Simulation summary

wurtzite AlN in P63mc, Be on Al's site next to Ge on Al's site, charge +1, spin 1/2, about C1 symmetry, nucleus: Ge with 4 N at 1.87 to 1.88 Å, part of the defect, 3.75 Å from the atom with the most spin | DD-PBE0 on HSE06 geometries | atomic spin population (Voronoi partitioning) 0.000 electrons
oxygen vacancy (V_O) close to the interface between amorphous Hf₀.₅Zr₀.₅O₂ and amorphous SiO₂, 0.3 Å into the amorphous Hf0.5Zr0.5O2 from interface 1, total charge 0, reaction: the O vacancy + H2 → 2 H on its cations | DFT-HSE06 (remark: one path at one site in one model; the H2 is bound to the site; the reactants have a lower arrangement; not checked against measurements) | Ea,fwd 0.15 eV | ΔE = E_final − E_initial -1.14 eV
N vacancy with added H and F near the interface of Si3N4 on the polar faces of GaN, 1.4 Å into the GaN from interface 1, the Ga face, (0001), of GaN against Si3N4 | DFT-HSE06 (remark: one site in one model; not checked against measurements) | ΔE_rxn for passivation against H₂ and F₂ molecules at a mid-gap EF of GaN (negative exothermic) -4.16 eV | passivation reaction energy (negative if exothermic) from HF (Fermi level at mid-gap of GaN) -1.25 eV
wurtzite GaN in P63mc, Be on Ga's site next to Mn on Ga's site, charge -1, spin 2, about Cs symmetry, nucleus: Mn with 4 N at 1.92 to 2.04 Å, part of the defect and with the most spin | r2SCAN on HSE06 geometries | atomic spin population (Voronoi partitioning) 3.732 electrons